Simulation summary

* ordered Nb0.5Ta0.5Mo2 (space group Cmmm): HSE06 DOS within ~0.2 eV of E_F 0.343 states/eV per atom